Simulation summary

| compound | system | theory | remark | result |
|---|---|---|---|---|
| N₂H₄(ad) → 2 NH₂(ad) on Ru(101̄5) (NH precoverage: 8.9 nm⁻²) | in-plane cell area 1.35 nm² | RPBE//rev-vdW-DF2 | the layer rearranges into a higher form than its reference, and a lower one may exist | activation barrier from the adsorbed reactant 0.99 eV; reverse activation barrier from the separately adsorbed products 3.11 eV; energy of the transition state less that on the clean surface, both relative to the gas 1.89 eV |
| the reaction Rh(CH2CHCHCH)* → Rh* + CH2CHCHCH* on Rh(100) | - | r2SCAN+rVV10//rev-vdW-DF2 | the same calculation in rev-vdW-DF2 missed its lab check | activation barrier from the adsorbed reactant 0.28 eV |
| H₂O₂(ad) → OOH(ad) + H(ad) on EtCp/Ir(111) (EtCp precoverage 1.9 × 10¹⁴ cm⁻²) | in-plane cell area 1.61 nm² | r2SCAN+rVV10//rev-vdW-DF2 | the same calculation in rev-vdW-DF2 missed its lab check on clean surfaces' barriers | activation barrier from the adsorbed reactant 0.40 eV |
| reaction MoO2(acac)2* → MoO2(CH3C(O)CC(CH3)O)(acac)* + H* on Mo(110) precovered with 9.1 NH per nm² | 1.75 nm² cell, acac: acetylacetonate | r2SCAN+rVV10//rev-vdW-DF2 | the same calculation in rev-vdW-DF2 missed its lab check on clean surfaces' barriers; the layer rearranges into a higher form than its reference, and a lower one may exist; the layer has a lower arrangement that the search missed | activation barrier from the adsorbed reactant 0.83 eV |
| reaction Ru(chd)(CO)3* → Ru(cyclo[CH2CHCHCHCHCH])(CO)3* + H* on Al-terminated RuAl(100) precovered with 22.3 Ru per nm² | 1.61 nm² cell, chd: 1,3-cyclohexadiene | RPBE//rev-vdW-DF2 | the surface itself rearranges; may include the slab's own magnetism; the layer rearranges into a higher form than its reference, and a lower one may exist; an adsorbate's ring lies on the surface, and has nearly left its metal; it may split as it lands; the program warned about an electronic state; the search may have missed a lower arrangement of the layer; further bonds break past the saddle | activation barrier from the adsorbed reactant 0.56 eV |